## Mo3SSe3Te2 [P3m1], on the lattice of Zr3SSe3Te2
r2SCAN+rVV10 results
lowest zone-center optical phonon frequency (negative if imaginary): 10.83 cm^-1

## ordered In0.75Ga0.25Se0.5S0.5 [R3m], +3% strain along [11-20], no Poisson relaxation
PET-OMat-S+D3(BJ) (machine-learned potential) results
remark: without LO-TO splitting
highest phonon wavenumber at q = 0 (without LO–TO splitting): 275 cm^-1

## CuIn3P2Se2 [P-4m2]
DFT-LDA results
bulk modulus: 71 GPa

## CdIn2SiN4 [I-42m]
r²SCAN results
average volume per atom: 13.6 Å³/atom